* SiOCH model surface of methylated a-SiO$_{2}$ (2.8 Si-CH$_{3}$/nm², 1.4 OH/nm²), reaction [C2H3O2]* + RuCp2 → C5H5* + [C2H3O2]Ru(C5H5) (RuCp2 = bis(cyclopentadienyl)ruthenium) at a full inhibitor layer of acetic acid (bound by AcOH + OH* → C2H3O2* + H2O; 0.7 per nm²), 1.45 nm² surface unit cell: r²SCAN+rVV10 (remark: not checked against measurements; a higher saddle may lie on the way; from a constrained structure, not a true saddle; one patch of a glass that a learned potential made; the slab may have a lower form) TS energy relative to separated reactants 3.04 eV, activation energy E$_{a}$ referenced to the adsorbed state 3.61 eV